Simulation summary

N8 Ti5 V1 [F-43m] | r2SCAN meta-GGA | density: 4.48 g/cm³ | energy above competing phases: 151 meV/atom | cohesive energy: 6.21 eV/atom | states at Fermi level: 0.40 per eV per atom
Ca1 Co5 Mn2 [P-3m1] | r2SCAN meta-GGA | density: 5.91 g/cm³ | energy above competing phases: 28 meV/atom | cohesive energy: 4.11 eV/atom | states at Fermi level: 0.47 per eV per atom
FeBr2 [Pnma] | r2SCAN+U+rVV10 | density: 4.75 g/cm³; vs expt.: FeBr2 (C6, P-3m1): density = 4.636 g/cm³
B12 Ru3 V5 [P-6m2] | r2SCAN meta-GGA | density: 6.54 g/cm³ | energy above competing phases: 65 meV/atom | cohesive energy: 6.43 eV/atom | states at Fermi level: 0.31 per eV per atom
O1 S4 Sn1 Sr3 [Pnma] | r2SCAN meta-GGA | density: 3.60 g/cm³ | energy above competing phases: 172 meV/atom | cohesive energy: 4.46 eV/atom
N4 Si2 Ti1 [R-3] | r2SCAN meta-GGA | density: 3.31 g/cm³ | energy above competing phases: 104 meV/atom | cohesive energy: 6.06 eV/atom
As4 Ba1 Fe4 [P4/mmm] | DFT (PBEsol) | density: 6.61 g/cm³ | energy above competing phases: 156 meV/atom | states at Fermi level: 0.65 per eV per atom
As2 Sb4 Te3 [P3m1] | r2SCAN+rVV10 | density: 6.42 g/cm³ | energy above competing phases: 29 meV/atom | cohesive energy: 2.80 eV/atom | states at Fermi level: 0.06 per eV per atom
Cr1 Ni2 V1 [I-4m2] | r2SCAN meta-GGA | density: 7.76 g/cm³ | energy above competing phases: 145 meV/atom | cohesive energy: 4.39 eV/atom | states at Fermi level: 0.72 per eV per atom
silver gallate [I-42d] | r2SCAN+rVV10 | density: 6.52 g/cm³ | cohesive energy: 4.34 eV/atom
Al2 Fe1 Te6 Zn1 [P1], without spin polarization | r2SCAN+rVV10 | density: 5.28 g/cm³ | cohesive energy: 3.08 eV/atom
Li2BiO2(IO3) [Pnnm] | r2SCAN+rVV10 | density: 5.86 g/cm³ | energy above competing phases: 102 meV/atom | cohesive energy: 3.68 eV/atom
Ba3 Bi2 [Pnma] | r2SCAN+rVV10 | density: 6.07 g/cm³ | energy above competing phases: 18 meV/atom | cohesive energy: 3.51 eV/atom
Hf2 Nb1 O6 [P2_1/c] | r2SCAN meta-GGA | density: 8.86 g/cm³ | energy above competing phases: 26 meV/atom | cohesive energy: 7.46 eV/atom | states at Fermi level: 0.04 per eV per atom
Cu1 O2 Ti1 [P-1] | r2SCAN+U | density: 4.98 g/cm³ | energy above competing phases: 240 meV/atom | states at Fermi level: 0.07 per eV per atom
Fe1 Rh1 Sn1 Ti1 [F-43m] | r2SCAN meta-GGA | density: 8.98 g/cm³ | energy above competing phases: 45 meV/atom | cohesive energy: 4.99 eV/atom | states at Fermi level: 0.34 per eV per atom